Calculations on a substitutional Mg impurity at the Al site (Mg<sub>Al</sub>) in Al<sub>7</sub>InN<sub>8</sub> (Cm) (chemically ordered alloy, 2a site, 4 N neighbors, mean bond length 1.91 Å) with HSE06 yield a shortest Mg–N bond length, q = -1 of 2.03 Å and a magnesium displacement from the lattice site in the -1 charge state of 0.01 Å. Calculations on the Mg interstitial (Mg<sub>i</sub>) in w-indium nitride with r²SCAN yield a shortest Mg–N bond length, q = +2 of 2.10 Å.